First-principles data

According to MACE-MPA-0 (machine-learned potential), a neutral vacancy on the Cu sublattice (V_Cu) in cubic SrCuTiH6 (F-43m) (36-atom supercell, referenced to the pure elements) has an E_form of 0.5 eV.
At the PBEsol level, tetragonal HfNb2N (P4/nmm) shows a softest optical mode frequency at q = 0 (negative if unstable) of 71.15 cm⁻¹.
At the r2SCAN level, a neutral Hf-on-Ti antisite (Hf_Ti) (site 1 of 2) in monoclinic HfTi2GeO8 (Pm) (24 atoms/cell) shows an average outward displacement of the defect's nearest neighbors of 0.087 Å and a largest displacement of a host atom of 0.336 Å.
At the AM05 level, a neutral Li interstitial defect (Li_i) in rhombohedral ordered ScP0.5As0.5 (R-3m) (28-atom supercell, referenced to the pure elements) (remark: doubtful: it includes the strain energy of another functional's geometry) shows an E_form of 0.5 eV.